DFT results

formula	symmetry	case	method	remark	result
amorphous SiOCN with 11% H (modelled as Si40O40N18C10H14)	-	reaction Si-C + HF → Si-F + H-C of one molecule with one Si-C bond, at one 1.84 Å bond picked for a low transition state, with the attacked Si bonded to 2 O, 1 N and 1 C, and the leaving C to 4 Si at angles of 96°, 103° and 119° to the bond	rev-vdW-DF2 on r²SCAN+rVV10 geometries	barely checked against measurements; the glass is a bond-switching model; other bonds change too; probably about 0.2 eV too low, to judge by coupled cluster on molecules; the highest of 2 saddles; the H passes by way of another atom; a higher saddle may lie on the way	energy of the activated complex relative to the free gas and the bare glass 0.91 eV; reaction barrier measured from the molecule's most stable state beside the bond 1.42 eV
CH$_{3}$C(CH$_{2}$)NH$_{2}$ on Ni-terminated delta-Ni$_{2}$Si(100) (axes b < a < c)	-	-	r²SCAN+rVV10//rev-vdW-DF2	the same calculation in rev-vdW-DF2 missed its lab check	energy of adsorption (negative = exothermic) -2.13 eV; formation energy referenced to gas-phase CH$_{4}$, NH$_{3}$ and H$_{2}$ 1.51 eV
zincblende AlN with 33.3% Yb cation substitution	-	stress-free, one quasi-random Al32Yb16N48 cell	HSE06 on r²SCAN+rVV10 geometries	this method missed its lab check; 4f levels left out	calculated band gap (counting any defect levels) 3.87 eV
ionizing collision of an electron with a free SiHCl$_{2}$ molecule producing SiCl$_{2}$ + H⁺ + 2e	-	-	ωB97M-V//ωB97X-D3(BJ)	not checked against measurements	thermodynamic threshold energy at 0 K 15.30 eV
Si–Si bond scission by HF$_{2}$⁻ in water for the silicon model cluster Si(OH)$_{3}$–SiH$_{3}$	-	6 further explicit waters, etchant at 1 mol/L, associative path	LC-ωPBE-D3(BJ)/SMD//B3LYP-D4	this method missed its lab check	Gibbs free energy barrier at 25 °C (largest rise from the reactants or any preceding minimum) 80.6 kJ mol⁻¹; log10 of the per-bond transition state theory rate in s⁻¹ at 25 °C in 1 M etchant -1.3
reaction BH$_{2}$(SiH$_{3}$)(g) → BH$_{2}$(g) + SiH$_{3}$(g)	-	-	PBE0-D3(BJ)//ωB97X-D3(BJ)	not checked against measurements	bond strength (BDE, 0 K) 3.56 eV
SiMe3(OMe) adsorbed on bare Si(100), with buckled dimers (p(2×2))	-	coverage 0.85 per nm², reacted: split into SiC3H9O (on Si) and CH3 (on Si), 1 C-O bond opened	r²SCAN+rVV10	this method missed its lab check; other products may be lower	reactive adsorption energy from the gas (negative if exothermic) -4.30 eV
pristine Ge(100) with tilted dimers in a p(2×2) arrangement	-	SiCl4 adsorbed, 1.28 nm² cell	r²SCAN+rVV10	-	shortest Cl–Ge distance between the molecule and the surface (Cl in the molecule, Ge in the surface) 3.37 Å
InGaZnO$_{4}$ (IGZO)	P2/m, no. 10	Zn-site vacancy adjacent to a Mg substitutional on Zn (V$_\text{Zn}$–Mg$_\text{Zn}$), Ga and Zn ordered in rows, charge -1, spin 1/2, about C1 symmetry, nucleus: Mg with 5 O at 1.98 to 2.09 Å, part of the defect, 4.02 Å from the atom with the most spin	PBEsol on HSE06 geometries	this charge is never the stable one; the isotropic part lacks core polarization	²⁵Mg isotropic hyperfine coupling constant 0.08 MHz; b(²⁵Mg) = (A∥ − a)/2 -0.05 MHz
Ir_6 supported on β-Si$_{3}$N$_{4}$ (10$\bar{1}$0) with 4.5 NH$_{2}$ per nm² and 4.5 NH per nm²	-	lowest form found, unreacted with the surface	rev-vdW-DF2	the same calculation in r2SCAN+rVV10 missed its lab check; may include a change of the surface itself; an atom lies within the surface; rests on an intact structure that is metastable against reacting with the surface	reaction energy for dissociation into adsorbed fragments of 4 and 2 atoms 3.76 eV
Co-doped polar orthorhombic ZrO$_{2}$ (Pca2₁) with Co on 9.38% of cation sites and charge-compensating vacancies on 4.69% of O sites	-	stress-free, one quasi-random Zr29Co3O61 cell, single domain, axis 1 the long one and 3 along the polarization as counted from fluorite	r²SCAN+rVV10	not checked against measurements	stiffness coefficient C44 63 GPa; stiffness coefficient C55 68 GPa; stiffness coefficient C66 88 GPa
RhCl3 adsorbed on the Al/Rh termination of RhAl(110)	-	-	detailed balance with unit sticking on r²SCAN+rVV10//rev-vdW-DF2	the same calculation in rev-vdW-DF2 missed its lab check on binding energies; some starts fell apart, so it may be short-lived	lg(k$_{des}$/s⁻¹) at T = 200 °C -34.2; lg(k$_{des}$/s⁻¹) at T = 300 °C -25.2; lg(k$_{des}$/s⁻¹) at T = 400 °C -18.9